Simulation summary

Compound, System, Functional, Distance between Si and its nearest neighbor Se in the +4 charge state [angstrom], Distance between Si and its nearest neighbor Se in the +2 charge state [angstrom]
B1 lead(II) selenide, Si interstitial, DD-RSH-CAM, 2.29, 2.31